r²SCAN on HSE06 geometries run on β-Si3N4, Ag_Si defect, charge +1, spin 2, about Cs symmetry, nucleus: N with 2 Si at 1.71 Å and 1 Ag at 2.05 Å, 3.08 Å from the atom with the most spin (remark: the ground state is unsure; in a test radical the isotropic part was over 25% off the all-electron value) finished: ¹⁴N Fermi contact hyperfine constant = 10.3 MHz, ¹⁴N anisotropic hyperfine constant b (A∥ = a + 2b) = 5.13 MHz
LC-ωPBE-D3(BJ)/SMD//B3LYP-D4 run on reaction of Si(OH)2F-OH with water, assisted by H3PO4, that cleaves its Si-O bond in aqueous solution, 3 further explicit waters, etchant at 1 mol/L, associative path (remark: this method missed its lab check; in ωB97M-V/SMD it lies below a neighboring minimum, so is no barrier from that side) finished: Gibbs free energy of TS2 (2 H transfers) relative to the separated reactants at 25 °C = 40.3 kJ mol⁻¹
rev-vdW-DF2 run on gaseous ZnC11H23NO, the monomer of Zn2(C9H18NO)2(Et)2 (C9H18NO has SMILES CC1(C)CCCC(C)(C)N1[O-]), from the crystal with space group P-1, 1 formula unit per primitive cell, an ordered model of a disordered crystal finished: total dipole moment μ_tot = 1.44 D, lowest harmonic wavenumber = 14 cm^-1
binary-encounter-Bethe (BEB) theory on G0W0 levels//ωB97X-D3(BJ) run on gaseous RhCp(CNMe), name: (cyclopentadienyl)(methyl isocyanide)rhodium (remark: not checked against measurements; a ground state's spin is unsure) finished: k_iz (Maxwellian, T_e = 2 eV) = 2.6e-15 m³/s, k_iz (Maxwellian, T_e = 3 eV) = 1.3e-14 m³/s, k_iz (Maxwellian, T_e = 5 eV) = 5.7e-14 m³/s, k_iz (Maxwellian, T_e = 10 eV) = 2.3e-13 m³/s
r²SCAN+rVV10 run on monoclinic As2Se3 in P21/c, monoclinic, Li_i defect finished: lithium Bader net charge at a total defect charge of +1 = 0.89 e
RPBE//rev-vdW-DF2 run on RuCl2(CO)3 adsorbed on Ru(0001) precovered with 15.7 Zn per nm², 1.59 nm² cell (remark: the same calculation in rev-vdW-DF2 missed its lab check on clean surfaces; it may split as it lands) finished: adsorption energy E_ads (negative = bound) = -0.77 eV
hybrid DFT (HSE06) run on HfO2 on Al2O3 (both amorphous), Al atom (bonded to 3 O at 1.78 to 1.83 Å and 1 Al at 2.66 Å; 1.5 Å from the defect's centre; 4.7 Å into the amorphous Al2O3 from the interface) at an O vacancy (charge 0; 5.1 Å into the amorphous Al2O3 from the interface) in a stack (remark: one small model of the interface) finished: ground-state intrinsic atomic orbital charge q_IAO of Al = 0.89 e
r²SCAN+rVV10 run on wurtzite Al0.67Sc0.33N(0001) film sandwiched between two Pd(110) electrodes under short-circuit boundary conditions, 8 cation planes thick, ordered alloy with zigzag chains of the rarer cation, fcc Pd strained to fit the film, abrupt single-domain model, planes counted from the interface that the polarization points away from (remark: not checked against measurements; the electrode is strained by up to 5.6%; an electrode reconstructed) finished: layer-resolved out-of-plane cation–anion polar shift (cation layer 7) = 0.47 Å, layer-resolved out-of-plane cation–anion polar shift (cation layer 8) = 0.54 Å
ωB97M-V//r²SCAN+rVV10 run on amorphous SiO2 slab with an areal density of 4.1 OH per nm², etch step (*O)3Si(OH) + HF(g) → (*O)3SiF + H2O(g) (HF replacing OH), at a site where one Si atom starts bonded to O at 1.60, O at 1.63, O at 1.64, O at 1.64 Å, 1.45 nm² cell (remark: not checked against measurements; one patch of a glass that a learned potential made; one site of one small amorphous model; the surface is metastable, as it has a lower form) finished: initial-state adsorption energy E_ads (negative values indicate binding) = -0.59 eV
RPBE run on Ru substituting for Ti at the coincidence interface of C54 TiSi2(001) with Ru(0001), one solute atom per 0.79 nm², matched at 1:3 surface cells, rotated by 29.9°, Ru strained by 2% and 1.4%, with a the shortest axis and c the longest (remark: the same calculation in r2SCAN missed its lab check; an idealized interface, with no sites tried inside the Ru; the conductor would break within itself first) finished: Rice-Wang ΔW_sep per solute, solute retained on the cleaved TiSi2 surface (< 0 embrittling) = -0.26 eV
LAK with a full core hole on r²SCAN geometries run on amorphous 1:3:6 indium-gallium-zinc oxide, O atom (neighbours Zn at 1.97 Å (which has 4 O), Ga at 2.02 Å (5 O), Zn at 2.10 Å (5 O), In at 2.16 Å (6 O)), defect-free, quenched sample 5, 1 eV broadening, energy scale calibrated to ZnO's measured peak (remark: not checked against measurements; a learned potential made the glass) finished: O K-edge σ_abs at peak 1 of 2 = 0.88 Mb, σ_peak (O K-edge, 2nd of 2 peaks) = 0.76 Mb
hybrid DFT (HSE06) run on β-Ga2O3 in C2/m, C on O's site next to a vacancy of O, charge -1, spin 1/2, on the O site with 3 Ga at a mean 1.91 Å and the O site with 4 Ga at a mean 2.01 Å, about Cs symmetry, nucleus: C with 4 Ga at 1.93 to 1.96 Å, part of the defect, 4.1 Å from the atom with the most spin (remark: this charge is never the stable one) finished: isotropic ¹³C hyperfine coupling constant = 33.0 MHz, b(¹³C) (where A∥ = a + 2b) = 5.02 MHz, Voronoi spin population of the atom = 0.052 electrons, l = 0 projected spin population in the atom's PAW sphere = 0.005 electrons, spin-up minus spin-down p occupation in the atom's PAW sphere = 0.028 electrons